DFT results

compound, space group, theory, tuned share of exact exchange at short range [%], spread of the Wannier function that it's tuned on [Å²]
defect chalcopyrite CdGa2S4, I-4, an optimally tuned hybrid (PBE-based), 29.0, 2.45